First-principles data

## chromite (FeCr2O4)
HSEsol results
elastic stiffness coefficient c33: 270 GPa
elastic stiffness coefficient c44: 89.8 GPa
elastic stiffness coefficient c66: 89.8 GPa
experimental value: C44 116.7 GPa (chromite, single crystal, 298 K)